Simulation summary

DFT (r2SCAN) run on TaZr2HfN4 (P3m1, #156) finished: volumetric mass density = 10.76 g/cc, average nearest-neighbor distance ⟨dNN⟩ = 2.236 angstrom, lattice parameter a = 3.111 angstrom, lattice parameter c = 11.01 angstrom, average Ta-site bond length (6 nearest neighbors) = 2.220 angstrom
r2SCAN+D3(BJ) run on Ba2GeI6 (R-3m, #166) finished: volumetric mass density = 4.415 g/cc, average nearest-neighbor distance ⟨dNN⟩ = 3.320 angstrom, lattice parameter a = 4.779 angstrom, average Ba-site bond length (6 nearest neighbors) = 3.406 angstrom
DFT (PBEsol) run on Cu5Au (C2/m) finished: volumetric mass density = 11.51 g/cc, average nearest-neighbor distance ⟨dNN⟩ = 2.557 angstrom, lattice parameter a = 4.495 angstrom, lattice parameter c = 4.467 angstrom, lattice parameter β (conventional cell) = 109.2 °, average Au-site bond length (12 nearest neighbors) = 2.607 angstrom
DFT (r2SCAN) run on InTi2O (P6_3/mmc, #194) finished: volumetric mass density = 6.610 g/cc, average nearest-neighbor distance ⟨dNN⟩ = 2.335 angstrom, lattice parameter a = 3.024 angstrom, lattice parameter c = 14.37 angstrom, average O-site bond length (6 nearest neighbors) = 2.133 angstrom
DFT (r2SCAN) run on ordered CuAl1.5Ga0.5O4 (R-3m, #166) (remark: doubtful: the cell's symmetry or starting geometry may have kept it from a lower structure) finished: volumetric mass density = 5.008 g/cc
DFT (r2SCAN) run on Pb3Cd2S2Te3 (R3m, #160) finished: volumetric mass density = 5.847 g/cc, average nearest-neighbor distance ⟨dNN⟩ = 2.829 angstrom, lattice parameter a = 4.436 angstrom, lattice parameter c = 64.67 angstrom, average Pb-site bond length (4 nearest neighbors) = 3.082 angstrom
DFT (r2SCAN) run on ordered In0.8Al0.2Sb (Imm2, #44) finished: volumetric mass density = 5.356 g/cc, average nearest-neighbor distance ⟨dNN⟩ = 2.771 angstrom, lattice parameter a = 4.582 angstrom, unit-cell parameter b = 22.90 angstrom, lattice parameter c = 6.471 angstrom, average Sb-site bond length (4 nearest neighbors) = 2.805 angstrom
DFT (r2SCAN) run on SnAl3Ru4 (Im-3m, #229) finished: volumetric mass density = 8.889 g/cc, average nearest-neighbor distance ⟨dNN⟩ = 2.636 angstrom, lattice parameter a = 6.088 angstrom, mean nearest-neighbour (NN) distance of aluminum for a coordination number of 8 = 2.636 angstrom, mean nearest-neighbour (NN) distance of tin for a coordination number of 8 = 2.636 angstrom